Crystal, System, Theory, Remark, "Integrated IR absorption intensity per cell, polarised along the surface normal [km/mol]"
Q³ α-cristobalite SiO₂(101) surface (4.9 SiOH nm⁻²), "band of the antisymmetric C-H stretch of CH3 bonded to C (6 modes per cell) at the reacting site after the step O-H* + Hf(NEtMe)4 → O-Hf(NEtMe)3* + HNEtMe, simulation cell of 1.6 nm²", rev-vdW-DF2, not checked against measurements; the product may have lower forms, 42
"Si(100)-(2×1), with one NH2 and one H on each dimer, and every NH2 on the same side of the row", "band of the Si-N stretch of NH2 bonded to Hf and Si (one mode per cell) at the reacting site after the step N-H* + HfCl4 → N-HfCl3* + HCl, 1.2 nm² cell", r²SCAN+rVV10, "not checked against measurements; this method's intensities are noisy on Si and Ge, and weak ones by twofold or more; the product may have lower forms", 15